Simulation summary

Ti3NbAl2 (P-3m1), (11-20) surface by the study of adsorption in HSE06+D4 (starting from r2SCAN's structures) → HSE06-D4 Ead of Cl -2.88 eV
monoclinic Pb1 S3(001) surface (P21/m) by r2SCAN+rVV10 → surface formation energy 0.18 J/m^2
tetragonal Hf1 N5 Sc4 (I4/mmm) by r²SCAN → V/N 11.4 Å3/atom
orthorhombic Ga2 S5 Sn2 (Pna21) by HSE06 → computed minimum direct energy gap 2.40 eV, computed band gap including spin-orbit coupling 2.27 eV; vs experiment: Ga2 S5 Sn2 (orthorhombic): band gap = 2.02 eV
CdHf4N3 (P63/mmc), neutral N vacancy by r²SCAN → vacancy-induced Δμ_tot 0.00 μB
triclinic N2 O11 Zr7 (P1) by r²SCAN → rigidity modulus 95 GPa, elastic modulus 246 GPa
hexagonal C2 Cd1 Sc3(0001) surface (P63/mmc) by r²SCAN (remark: on the Sc side of (0001), next to Sc) → r2SCAN final-state (FS) energy of H2 split into neighbouring adsorbates -1.37 eV
petedunnite (CaZnSi2O6), (22-1) surface plane by r²SCAN → surface formation energy 1.13 J/m^2
trigonal Cr1 O6 Re1 Sr1(0001) surface (P312) by the study of adsorption in HSE06 (starting from r2SCAN's structures) → CO adsorption energy (HSE06) -0.27 eV
monoclinic O7 V3 (C2/c) by r2SCAN+U → computed minimum direct energy gap 0.86 eV
tetragonal Ba2 O1 Te1 (P4/nmm) by HSE06 → computed electronic band gap 2.65 eV; vs experiment: optical gap = 3.0 eV (approximate value)
tetragonal Ba1 C4 O4 (I4/mcm) by G0W0 with spin-orbit coupling → computed electronic band gap 5.56 eV
Cu2ZrTe3 (C2/m) by r2SCAN+rVV10 → equilibrium crystal shape (ECS) elongation 1.37, Wulff shape flatness 1.48, relative area of the most exposed facet family in the Wulff construction 35 %, Wulff-averaged surface energy 0.46 J/m^2, E_form (5 nm NP) -0.494 eV per atom, ECS sphericity 0.85
Pt2CuIn (P4/mmm), neutral Cu vacancy by r²SCAN → vacancy-induced Δμ_tot 0.00 μB
tetragonal Mg1 Rh3 Ti2(001) surface (P4/mmm) by r²SCAN → surface formation energy 1.65 J/m^2
Ca4Ag3Zn (Pmm2), neutral Zn vacancy by r²SCAN → vacancy-induced Δμ_tot 0.00 μB